DFT results

We ran PBEsol on TlTeS (P1) (remark: without LO-TO splitting) and found that its ω_max(Γ) is 311 cm-1.

When InAl3P3N (P3m1, trigonal) is calculated with PBEsol (remark: without LO-TO splitting), the ω_max(Γ) is 692 cm-1.